Simulation summary

| formula | space group | case | functional | lowest optical phonon at the zone centre (negative if imaginary) [cm⁻¹] |
|---|---|---|---|---|
| Hg₂SSe | P3m1, #156 | in the Cd₂SSe lattice | GGA-PBE | 19.01 |